Calculated properties

Experiment gives BaTiO3 (P4mm) a band gap of 3.3 eV (n-type). We ran LDA+U on a substitutional Au impurity at the Ti site (AuTi) in BaTiO3 (barium titanium oxide) [Amm2] (1/6 substitution) (remark: doubtful: the moment doesn't fit the electron count, so bands are partly filled on this k-mesh) and found that its theoretical widest gap near the Fermi level is 0.872 eV and its theoretical gap between filled and empty levels is 0.000 eV.
When a (100)-oriented surface of intermetallic Pt8PdCu2 [C2/m] (13.4 Å thin film) is calculated with r2SCAN+rVV10, the work function is 5.19 eV.
When Nb3TeCl7 [P-3m1] is calculated with LDA, the hole mass (harmonic mean over directions) is 2.039 m_e.
We ran r²SCAN on a (001)-oriented surface of intermetallic Pt2Ni [I41/amd] (11.4 Å thin film) and found that its work function is 5.40 eV.
When ZrNb2WN4 (zirconium niobium tungsten nitride) [P3m1] is calculated with PBEsol, the volume is 10.6 Å³/atom.
When a (100)-oriented surface of YPt3As (yttrium platinum arsenide) [I4mm] (6.0 Å thin film) is calculated with MACE-MPA-0 (machine-learned potential), the surface energy is 1.24 J/m2.
We ran r2SCAN+SOC on the neutral B interstitial (B_i) in intermetallic Ag4Al3 [P1] (28-atom cell, Al-rich growth conditions) (remark: doubtful: it includes the strain energy of another functional's geometry) and found that its defect formation energy is 1.10 eV.
We ran HSE06 on a neutral Mo-on-Ta antisite in TaNbMoP3 [Amm2] (30-atom cell) and found that its density of states within about 0.4 eV of the Fermi level is 0.268 states/eV per atom.
We ran r²SCAN on a (110)-oriented surface of intermetallic Ti5Pd [P4/mmm] (8.2 Å thin film) and found that its work function is 3.85 eV.
We ran TPSS on a (100)-oriented surface of intermetallic RuAl3 [P42/mnm] (9.7 Å thin film) and found that its work function is 4.02 eV.
When a (11-20)-oriented surface of Ba4SSe3 [R-3m] (9.2 Å thin film) is calculated with SOGGA (remark: doubtful: it includes the strain energy of another functional's geometry), the surface energy is 0.64 J/m2.
When a neutral Ta antisite on the vanadium site (Ta_V) (site 2 of 2) in Ta2WV3C6 (tantalum tungsten vanadium carbide) [C2/m] (24-atom simulation cell, with respect to the elemental phases) is calculated with PBEsol, the defect formation energy is -0.17 eV.
We ran r²SCAN on the (110) surface of Tl5Br4I [I4/mmm] (10.0 Å film) and found that its surface energy is 0.09 J/m2.
We ran LDA on a neutral Ge-site vacancy (VGe) in SrNiSn2Ge (strontium nickel tin germanide) [I4mm] (25-atom simulation cell, with respect to the elemental phases) (remark: doubtful: it includes the strain energy of another functional's geometry) and found that its defect formation energy is 1.53 eV.
Experimentally, ZrV2O7 (Pa-3) has an optical gap of 2.05 eV (ceramic, 298 K, UV-vis absorption). When ZrV2O7 (zirconium vanadium oxide) [Pa-3] is calculated with SCAN0, the theoretical widest gap near the Fermi level is 5.048 eV and the theoretical gap between filled and empty levels is 5.048 eV.
When a neutral Ge-site vacancy (VGe) (site 2 of 2) in Y2Ge (yttrium germanide) [P31m] (27-atom cell, Y-rich growth conditions) is calculated with HSE06 (remark: doubtful: it includes the strain energy of another functional's geometry), the defect formation energy is 0.97 eV.
When a (110)-oriented surface of intermetallic ZrNbMn2 [Fm-3m] (4.4 Å thin film) is calculated with MS-PBEl (remark: doubtful: it includes the strain energy of another functional's geometry), the surface energy is 1.92 J/m2.
When a neutral Mg antisite on the La site (MgLa) (site 3 of 3) in intermetallic SrMg6La5 [C2/m] (24-atom supercell) is calculated with r²SCAN, the mean outward shift of the defect site's first shell of neighbours is -0.199 Å and the largest shift of a host atom is 0.217 Å.
We ran rMGGAC on a nanosheet of AsP [P2/m] (layer number N = 1) and found that its electron affinity is 3.76 eV.
We ran TASK on InSb2Se [P-1] (remark: doubtful: so small a gap may close between the k-points) and found that its theoretical band gap is 0.04 eV.
When a (001)-oriented surface of intermetallic Ti5MnIr6 [P2/m] (19.8 Å thin film) is calculated with PBEsol (remark: not the ground state), the density of states within about 0.2 eV of the Fermi level is 0.696 states/eV per atom, the spin polarisation near the Fermi level is -12.22 % and the largest spin moment on one atom is 3.297 μB.
We ran BEEF-vdW on Mn6SiGeC2 [I-42m] (remark: doubtful) and found that its density of states within about 0.4 eV of the Fermi level is 0.618 states/eV per atom, its spin polarisation near the Fermi level is 0.76 % and its largest spin moment on one atom is 1.845 μB.
When a substitutional Zn impurity at the In site (ZnIn) in In2SnTe (indium tin telluride) [I-42d] (1/16 substitution) is calculated with HSE06 (remark: doubtful: it includes the strain energy of another functional's geometry), the substitution energy is 0.66 eV.
We ran LDA on intermetallic NbAu6Ni [P4/mmm] and found that its density of states within about 0.4 eV of the Fermi level is 1.205 states/eV per atom and its largest spin moment on one atom is 0.000 μB.
We ran Hartree-Fock on a neutral H vacancy (site 4 of 4) in ZnN2H4Te [P21] (32-atom cell) (remark: doubtful: differences from other cells or methods may come from unequal k-meshes, smearings or other settings) and found that its largest spin moment on one atom is 0.327 μB.
When a (100)-oriented film of intermetallic RhPd4Ni4 (~8 Å thick, indexed on the ordered crystal's axes) is calculated with BEEF-vdW, the net moment is 0.62 μB/atom.
When the neutral He interstitial (He_i) in Fr2NbSeBr5 [I4mm] (36-atom simulation cell, with respect to the elemental phases) is calculated with PET-MAD-S 1.6 (machine-learned potential), the defect formation energy is 0.04 eV.
We ran MACE-MPA-0+D3(BJ) (machine-learned potential) on Sc substituting for La in orthorhombic LaGaO3 [Pnma] (1 in 8) and found that its substitution energy is 1.24 eV.
We ran PET-OMat-S+D3(BJ) (machine-learned potential) on Pt4I3Br9 [P1] and found that its transverse speed of sound in a polycrystal is 1.422 km/s and its elastic Debye temperature is 154.5 K.
When intermetallic YRh4Ga2Al [R-3m] is calculated with MACE-MPA-0 (machine-learned potential), the bulk modulus is 158 GPa.
When a (100)-oriented surface of intermetallic BaZn2InSn [P4/nmm] (7.0 Å thin film) is calculated with r²SCAN, the surface energy is 0.76 J/m2.
When a (001)-oriented surface of PdNi4S8 (palladium nickel sulfide) [F-43m] (4.7 Å thin film) is calculated with HSE06 (remark: doubtful: it includes the strain energy of another functional's geometry), the surface energy is 0.29 J/m2.